[r2SCAN+rVV10] α-quartz SiO2(0001) slab with geminal silanols at 9.7 per nm², band of the Si-O stretch of OH bonded to Si (3 modes per cell) at the reacting site before the step O-H* + SiMe3(NMe2) → O-SiMe3* + HNMe2, 1.4 nm² cell: mean internuclear distance r of the bonds taking part in the stretch = 1.625 Å, Cartesian interatomic force constant along the bond = 26.4 eV/Å²